First-principles data

* RuCoNi in I4mm: DFT-PBEsol mass per unit volume 10.66 g/cc, average nearest-neighbor distance 2.478 Å, a 2.552 Å, c 10.47 Å, ⟨d$_{NN}$⟩ (Ru site, 12-fold coordination) 2.536 Å
* ordered Hf$_{0.75}$Ti$_{0.25}$O$_{2}$ in Amm2: LDA+U calculated lowest direct bandgap 3.213 eV
* Hg2SeTe in P3m1: MS2 calculated E$_{g}$ 0.0 eV
* Te$_{2}$Se$_{7}$ in P1: PET-OMAD-S (machine-learned potential) polycrystalline shear modulus in the Voigt-Reuss-Hill approximation 22.35 GPa, Young's modulus E in the Hill approximation 53.67 GPa, ν$_{VRH}$ 0.201, longitudinal sound speed in the polycrystalline material 3.198 km s⁻¹, polycrystalline transverse sound velocity 1.957 km s⁻¹, Debye temperature (elastic) 218.4 K